Simulation summary

| Compound | Space group | Case | Method | Remark | Result | measured |
|---|---|---|---|---|---|---|
| PtCu<sub>3</sub> | Pm-3m, no. 221 | - | SevenNet-0 (machine-learned potential) | - | lowest optical phonon at the zone centre (negative if imaginary) 113.1 cm⁻¹ | - |
| In4AsN3 | P-43m | +1.5% uniaxial strain along [111] | PET-MAD-S 1.6 (machine-learned potential) | - | lowest optical phonon at the zone centre (negative if imaginary) 90.01 cm⁻¹ | - |
| BiSbO4 | Cmmm | at 8 GPa | DFT (PBEsol) | - | lowest optical phonon at the zone centre (negative if imaginary) -56.71 cm⁻¹ | - |
| AuHO2 | - | sheet | PW91 | doubtful | lowest optical phonon at the zone centre (negative if imaginary) 211.2 cm⁻¹ | - |
| rocksalt lanthanum monoarsenide | Fm-3m, no. 225 | +4.5% biaxial strain in the (001) plane, other dimensions held | DFT (PBE) | - | lowest optical phonon at the zone centre (negative if imaginary) 75.24 cm⁻¹ | - |
| alpha-gallia | R-3c, no. 167 | -2% biaxial strain in the (0001) plane | GFN1-xTB (tight binding) | - | lowest optical phonon at the zone centre (negative if imaginary) 84.66 cm⁻¹ | - |
| monoclinic nickel diphosphide | - | +1.6% biaxial strain in the (100) plane | DFT (PBEsol) | - | lowest optical phonon at the zone centre (negative if imaginary) 102.2 cm⁻¹ | - |
| Zn4SnSiO8 | P2/m | - | rigid-ion Morse (force field) | - | lowest optical phonon at the zone centre (negative if imaginary) -177.3 cm⁻¹ | - |
| indium(II) telluride (InTe) | C2/m, no. 12 | - | PET-MAD-S 1.6+D3(BJ) (machine-learned potential) | doubtful: it relaxed to a cell whose proportions differ from the given one's by over 8% | lowest optical phonon at the zone centre (negative if imaginary) 55.11 cm⁻¹ | - |
| calcium zirconium trioxide (CaZrO<sub>3</sub>) | P3m1, no. 156 | +2% biaxial strain in the (0001) plane | DFT (LDA) | - | lowest optical phonon at the zone centre (negative if imaginary) 172.2 cm⁻¹; mean electronic relative permittivity 4.711; long-wavelength refractive index (mean over directions) 2.171; birefringence (extraordinary less ordinary index) -0.070 | unstrained CaZrO3 (orthorhombic perovskite, Pnma): refractive index = 2.05 (at 589 nm, least principal value) |
| ScAlN2 | P-6m2 | on the lattice of GaAlN2 | DFT (PBE) | - | lowest optical phonon at the zone centre (negative if imaginary) -372.4 cm⁻¹ | - |
| WMoSi | P3m1, no. 156 | - | PET-OMat-S (machine-learned potential) | - | lowest optical phonon at the zone centre (negative if imaginary) 63.55 cm⁻¹ | - |
| Ga<sub>2</sub>AlAs<sub>3</sub> | Imm2, no. 44 | - | PET-OMat-S (machine-learned potential) | - | lowest optical phonon at the zone centre (negative if imaginary) 75.57 cm⁻¹ | - |
| RbNaTa<sub>2</sub>O<sub>6</sub> | P4/mmm, no. 123 | - | DFT (PBE) | - | lowest optical phonon at the zone centre (negative if imaginary) -86.61 cm⁻¹; mean electronic relative permittivity 5.489; long-wavelength refractive index (mean over directions) 2.343; birefringence (extraordinary less ordinary index) 0.004 | - |
| zincblende indium monophosphide | F-43m, no. 216 | +2.4% shear strain between [110] and [001] | Vashishta (force field) | - | lowest optical phonon at the zone centre (negative if imaginary) 317.7 cm⁻¹ | - |
| ZrPtSi | Pnma, no. 62 | +3.6% shear strain between [001] and [010] | DFT (PBE) | - | lowest optical phonon at the zone centre (negative if imaginary) 71.32 cm⁻¹ | - |
| TaMoCSi | R3m, no. 160 | - | PET-MAD-S 1.6 (machine-learned potential) | - | lowest optical phonon at the zone centre (negative if imaginary) 155.6 cm⁻¹ | - |
| MnNi<sub>2</sub>Co | P3m1, no. 156 | - | MEAM (force field) | - | lowest optical phonon at the zone centre (negative if imaginary) 101.9 cm⁻¹ | - |
| In<sub>3</sub>GaP<sub>4</sub> | P-43m, no. 215 | - | DFT (PBE) | - | lowest optical phonon at the zone centre (negative if imaginary) 65.99 cm⁻¹ | - |
| Fe3Co2Mn | P4/mmm | - | PET-OMat-S (machine-learned potential) | - | lowest optical phonon at the zone centre (negative if imaginary) 141.6 cm⁻¹ | - |
| Cu3Au-type ZrIr<sub>3</sub> | - | - | DFT (r2SCAN) | - | lowest optical phonon at the zone centre (negative if imaginary) 138.4 cm⁻¹ | - |
| Sc<sub>2</sub>GaN<sub>3</sub> | P-3m1, no. 164 | +1% biaxial strain in the (0001) plane | DFT (PBE) | - | lowest optical phonon at the zone centre (negative if imaginary) 102.0 cm⁻¹; mean electronic relative permittivity 9.757; long-wavelength refractive index (mean over directions) 3.124 | - |
| Pb<sub>2</sub>SnTiO<sub>6</sub> | R3m, no. 160 | - | MACE-MPA-0 (machine-learned potential) | - | lowest optical phonon at the zone centre (negative if imaginary) -99.08 cm⁻¹ | - |
| In2Al5As5Sb2 | R3m | - | PET-OMAD-S (machine-learned potential) | - | lowest optical phonon at the zone centre (negative if imaginary) 18.82 cm⁻¹ | - |